Calculated properties

[HSE06+D3] VSe₂ in P6̄m2, hexagonal: calculated bandgap = 0.66 eV
[r2SCAN+SOC] TiNbWAl in F4̄3m, cubic: density of states N(E) averaged over approximately E_F ± 0.2 eV = 0.292 states/eV per atom, Fermi velocity averaged over the Fermi surface = 1.766 10⁵ m/s